{"compound": "FeIr2Ni", "space_group": "P4/mmm", "method": "r²SCAN", "remark": "not the ground state; doubtful", "magnetic moment [Bohr magnetons per atom]": 0.5}
{"compound": "BTO", "space_group": "I4/m", "system": "-2% (001) biaxial strain", "method": "PET-OMat-S (machine-learned potential)", "strain-induced change in total energy [meV atom⁻¹]": 4.051, "⟨σ_∥⟩ (tension positive) [GPa]": -2.062}